Computed values

According to PBEsol on HSE06 geometries, Y on Hf's site next to interstitial H in monoclinic HfO2 (space group P21/c) (charge -1, spin 1/2, about C1 symmetry, nucleus: H with 1 O at 0.98 Å, 1 Hf at 2.33 Å and 1 Y at 2.73 Å, part of the defect, 2.33 Å from the atom with the most spin) (remark: this charge is never the stable one) has an isotropic hyperfine constant a of the ¹H nucleus of 8.08 MHz, a ¹H anisotropic hyperfine constant b (A∥ = a + 2b) of 1.75 MHz and a spin density integrated over the atom's Voronoi cell of 0.013 electrons. According to DD-PBE0 on HSE06 geometries, a H interstitial defect next to a H interstitial defect (H$_{\mathrm{i}}$–H$_{\mathrm{i}}$) in alpha-quartz GeO$_2$ (space group P3$_1$21, No. 152) (charge +1, spin 1/2, about C1 symmetry, nucleus: H with 1 O at 0.98 Å, part of the defect, 2.47 Å from the atom with the most spin) (remark: this charge is never the stable one) has an isotropic hyperfine constant a of the ¹H nucleus of -2.30 MHz, a ¹H anisotropic hyperfine constant b (A∥ = a + 2b) of 3.25 MHz and a spin density integrated over the atom's Voronoi cell of 0.003 electrons. According to PBEsol on HSE06 geometries, an Y atom occupying a Hf lattice site next to a H interstitial defect (Y$_{\mathrm{Hf}}$–H$_{\mathrm{i}}$) in ordered Hf$_{0.5}$Zr$_{0.5}$O$_2$ (space group Pc, No. 7) (polar orthorhombic phase, Hf and Zr in alternate (001) planes, charge +1, spin 1/2, about C1 symmetry, nucleus: H with 1 O at 0.97 Å, 1 Hf at 2.42 Å, 1 Zr at 2.42 Å and 1 Y at 2.74 Å, part of the defect, 2.97 Å from the atom with the most spin) has an isotropic hyperfine constant a of the ¹H nucleus of -0.14 MHz, a ¹H anisotropic hyperfine constant b (A∥ = a + 2b) of 1.98 MHz and a spin density integrated over the atom's Voronoi cell of -0.001 electrons. At the r2SCAN on HSE06 geometries level, a vacancy on the Al sublattice next to a H interstitial defect (V$_{\mathrm{Al}}$–H$_{\mathrm{i}}$) in theta-Al$_2$O$_3$ (charge -1, spin 1/2, on the Al site with 4 O at a mean 1.77 Å, about Cs symmetry, nucleus: H with 1 O at 0.97 Å, part of the defect, 6.23 Å from the atom with the most spin) shows an isotropic hyperfine constant a of the ¹H nucleus of -0.02 MHz, a ¹H anisotropic hyperfine constant b (A∥ = a + 2b) of 0.31 MHz and a spin density integrated over the atom's Voronoi cell of 0.000 electrons. According to DD-PBE0 on HSE06 geometries, Be on C's site next to interstitial H in C (space group Fd-3m) (charge 0, spin 1/2, about Cs symmetry, nucleus: H with 1 C at 1.10 Å and 1 Be at 1.25 Å, part of the defect, 1.65 Å from the atom with the most spin) (remark: probably depends on the cell's size) has an isotropic hyperfine constant a of the ¹H nucleus of -21.3 MHz, a ¹H anisotropic hyperfine constant b (A∥ = a + 2b) of 14.1 MHz and a spin density integrated over the atom's Voronoi cell of 0.027 electrons. At the PBEsol on HSE06 geometries level, a La atom occupying a Zr lattice site next to a H interstitial defect (La$_{\mathrm{Zr}}$–H$_{\mathrm{i}}$) in monoclinic ZrO$_2$ (space group P2$_1$/c, No. 14) (charge -1, spin 1/2, about C1 symmetry, nucleus: H with 1 O at 0.98 Å and 2 Zr at 2.37 to 2.49 Å, part of the defect, 2.37 Å from the atom with the most spin) (remark: this charge is never the stable one) shows an isotropic hyperfine constant a of the ¹H nucleus of 19.3 MHz, a ¹H anisotropic hyperfine constant b (A∥ = a + 2b) of 2.12 MHz and a spin density integrated over the atom's Voronoi cell of 0.017 electrons. According to r2SCAN on HSE06 geometries, Li on Ga's site next to interstitial H in β-Ga2O3 (space group C2/m) (charge +1, spin 1, on the Ga site with 4 O at a mean 1.84 Å, about Cs symmetry, nucleus: H with 1 O at 0.97 Å, part of the defect, 3.39 Å from the atom with the most spin) has an isotropic hyperfine constant a of the ¹H nucleus of -0.37 MHz, a ¹H anisotropic hyperfine constant b (A∥ = a + 2b) of 1.03 MHz and a spin density integrated over the atom's Voronoi cell of 0.000 electrons. According to DFT-HSE06, a vacancy on the B sublattice next to a H interstitial defect (V$_{\mathrm{B}}$–H$_{\mathrm{i}}$) in cubic BN (charge 0, spin 1, about C3v symmetry, nucleus: H with 1 N at 1.02 Å, part of the defect, 2.02 Å from the atom with the most spin) has an isotropic hyperfine constant a of the ¹H nucleus of 1.56 MHz, a ¹H anisotropic hyperfine constant b (A∥ = a + 2b) of 0.02 MHz, a spin density integrated over the atom's Voronoi cell of 0.028 electrons and an integrated p spin density inside the atomic PAW sphere of -0.001 electrons.